| Crystal | Symmetry | Case | Functional | Result |
|---|---|---|---|---|
| TlBiTe2 | R-3m | - | r2SCAN+rVV10 | bulk modulus 35 GPa |
| YNi4PSe4 | R3 | - | r2SCAN+rVV10 | volume 19.1 Å³ per atom |
| FeHfSi₃ | Amm2 | - | r²SCAN | volume 14.6 Å³ per atom |
| SnMnO₄ | P2₁/c | - | r2SCAN+U | spin polarisation of a current along its best direction 0.00 %; largest altermagnetic splitting 0.00 eV; mean altermagnetic splitting 0.000 eV; lead of the best altermagnetic order over the best other -3.9 meV per magnetic atom |
| Ti₇Co₅N₆ | P4/mmm | double counting: fixed, bands: r2scan, kelvin: 600 | r2SCAN+DMFT at 600 K with a fixed double counting | magnetic ions' share of the states at the poorer edge of the gap by DMFT, taken as 0 if there is no gap or a wide band sets it 0.00 % |
| SnGeO₄ | I4₁/a | - | r²SCAN | formation energy -1.72 eV per atom |
| Pd₂RhNi₂ | R-3m | - | r²SCAN | density 10.82 g/cm³; energy above competing phases 35 meV/atom; cohesive energy 4.57 eV/atom; states at Fermi level 0.59 per eV per atom |
| Ta₃Sb₄ | I-43d | - | r2SCAN+rVV10 | density 11.41 g/cm³; energy above competing phases 655 meV/atom; cohesive energy 4.73 eV/atom; states at Fermi level 1.09 per eV per atom |